First-principles data

GGA-PBEsol predicts that Rb2TlCO3F (#11) has a CBM effective mass of 0.87 m₀.
r2SCAN meta-GGA predicts that CsAuZnTe2 (#67) (remark: doubtful) has a CBM effective mass of 0.31 m₀.
HSE06+D3(BJ) gives Al4Te4BrClI2 (#1) a CBM effective mass of 0.32 m₀.
HSE06 hybrid DFT predicts that RhAlF6 (R-3) has a CBM effective mass of 2.73 m₀.
AK13 gives Ca2ScNbO6 (#225) a CBM effective mass of 0.73 m₀.
r2SCAN meta-GGA predicts that ZnLuNO (#51) has a CBM effective mass of 0.26 m₀.
GGA-PBEsol predicts that BaAgAuSiSe4 (C2) has a CBM effective mass of 0.23 m₀.
rev-vdW-DF2 predicts that ZrSn2Se6 (#164) (remark: doubtful: the gap is so narrow that the bands may be inverted) has a CBM effective mass of 0.41 m₀.